DFT results

r²SCAN run on (001)-oriented tetragonal ThGeO4 surface (space group No. 88), 11.5 Å film finished: surface energy = 1.08 J/m2
PET-MAD-S 1.6 (machine-learned potential) run on orthorhombic ZrPtSi2 (zirconium platinum silicide) (space group No. 31), (100) slab, 4.1 Å film finished: surface energy = 1.41 J/m2
PBE run on (001)-oriented CrB-type NbB surface, 6.3 Å film finished: surface energy = 3.24 J/m2
PBEsol run on rhombohedral Li4AuCuSb2 (lithium gold copper antimonide) (space group No. 160), (11-20) slab, 4.5 Å film finished: surface energy = 0.54 J/m2
PBE run on LaNbO4 (space group I41/a), (001) surface, 11.7 Å film finished: surface energy = 0.63 J/m2
MACE-MPA-0 (machine-learned potential) run on (100)-oriented tetragonal HfO2 surface, 5.4 Å film finished: surface energy = 1.63 J/m2
MEAM (force field) run on (11-20)-oriented hexagonal intermetallic CoCu surface (space group No. 187), 6.2 Å film finished: surface energy = 1.70 J/m2
CHGNet 0.3.0+D3(BJ) (machine-learned potential) run on Sc2InN3 (space group C2/m), (100) surface, 9.6 Å film finished: surface energy = 1.50 J/m2